Computed values

crystal & space group & case & method & result \\
\hline
Cs2LuInI6 & P4/mmm, tetragonal & P4/mmm ordered phase, 33% dissimilar pairs & SevenNet-l3i5+D3(BJ) (machine-learned potential) & energy relative to the Fm-3m order 68.03 meV/atom \\
CsCl-type IrGa & - & - & MS0 & energy relative to the Pnma structure -108.3 meV/atom \\
Ca2Li2STeF2 & P4mm, tetragonal & - & LDA & mean electron effective mass 0.42 electron masses \\
LaSn & Cmcm, orthorhombic & - & HSE06 & density of states within about 0.2 eV of the Fermi level 0.584 states/eV per atom; mean Fermi velocity 4.249 10⁵ m/s \\